At the DFT (PBEsol) level, the (100) surface of Y4InSe3 (I4/mmm) (8.7 Å film) (remark: doubtful) shows an electronic density of states near the Fermi level (within about 0.2 eV) of 0.377 states/eV per atom.
At the r2SCAN+rVV10 level, CaMnOS(100) surface (Cmc2$_1$, orthorhombic) (7.5 Å thick) (remark: not the ground state) shows a net magnetic moment μ of 1.25 μB/atom.
According to rVV10, a sheet of ZrSn2Se6 (P-31m) (2 layers) (remark: doubtful: the cells may differ in a second way, such as a distortion that only some of them made, so their differences needn't come from the stated change) has an EA of 5.90 eV.
At the r2SCAN0 level, In$_6$As$_5$Sb (C2, monoclinic) shows a calculated width of the largest electronic gap close to E$_F$ of 1.220 eV and a calculated occupied-unoccupied gap of 1.220 eV.
At the r2SCAN+SOC level, the (110) surface plane of Au$_4$Ag intermetallic (C2/m, monoclinic) (10.3 Å thick) shows an electron work function of 4.86 eV.
According to DFT (r2SCAN), Cu substituting for Pt in La3IrPt (C2/m) (1 in 6) has a length of lattice vector a of 15.03 Å, a b-axis lattice constant of 4.345 Å, a cell length c of 9.897 Å, a mean dopant–neighbour distance over the 7 closest atoms of 3.010 Å and a ΔV/V (per-atom volumes) of -0.208 %.
According to DFT (r2SCAN), the (100) surface plane of YPt$_2$Cu$_2$ intermetallic (I4/mmm, tetragonal) (3.7 Å thick) (remark: doubtful) has an electronic density of states near the Fermi level (within about 0.2 eV) of 0.526 states/eV per atom.
According to DFT (PBEsol), the Ag$_\text{Ni}$ defect in Ti$_2$Pt$_2$NiCuAl$_2$ (P$\bar{4}$m2, tetragonal) (substituted fraction x = 1/4) has a substitution energy of 0.90 eV.
According to DFT (PBEsol), RhPt$_3$ intermetallic (I4/mmm, tetragonal) has an electronic density of states near the Fermi level (within about 0.2 eV) of 1.825 states/eV per atom and a Fermi-surface average of v$_F$ of 3.622 10⁵ m/s.
At the SevenNet-l3i5 (machine-learned potential) level, the Ni$_\text{Zn}$ defect (5-fold site) in Sr$_2$Au$_4$AgZn$_3$ intermetallic (C222, orthorhombic) (substituted fraction x = 1/9) shows a substitution energy of 0.81 eV.
According to DFT (PBEsol), hafnium tantalum aluminum carbide (HfTa$_2$AlC$_4$) (P1, triclinic) has a ΔH$_f$ of -0.51 eV atom⁻¹.
At the DFT (r2SCAN) level, chromium iron boride (Cr$_3$FeB$_2$) (Fmm2, orthorhombic) (remark: doubtful) shows a net magnetic moment μ of 0.20 μB/atom.
According to DFT (r2SCAN), Nb4Pd3Pt9 (Cm) has a cell volume per atom of 15.6 Å³ per atom.
According to EV93, platinum digermanide (P$\bar{1}$, triclinic) has an electronic density of states near the Fermi level (within about 0.4 eV) of 0.409 states/eV per atom.
According to HISS, the Br$_\text{S}$ defect (site 6 of 7) in a sheet of ordered HfS$_{1.4}$Se$_{0.6}$ (substituted fraction x = 1/14) has a calculated width of the largest electronic gap close to E$_F$ of 1.862 eV and a calculated occupied-unoccupied gap of 0.000 eV.
According to r2SCAN+rVV10, IrNiCu$_2$Ag$_3$ intermetallic (Cm, monoclinic) has a calculated E$_g$ of 0.00 eV.